Task: estimate the PBEsol on rescaled r²SCAN geometries result for (111) cleavage with Cd replacing Cu atoms at the fracture plane in Cu (Fm-3m) (4.52 Cd atoms/nm² (1 per 4 primitive surface cells), charge-neutral supercell, cleaved between atomic layers 2.06 Å apart) (remark: the same calculation in r2SCAN missed its lab check).
Answer: change in relaxed cleavage energy per cadmium atom (energy of segregation from the crystal to the cleaved surface, negative means embrittlement) -1.02 eV and relaxed (W_sep − W_sep,pure)/W_sep,pure -22.6 %